Simulation summary

Within rVV10, Mg2Al2Se5 [P-3m1, trigonal] is found to have a calculated bandgap energy of 0.90 eV.

diamond (C) was studied in r²SCAN, where its calculated bandgap energy equals 4.36 eV. As measured, C (Fd-3m) has a band gap of 5.4 eV (diamond, 0 K).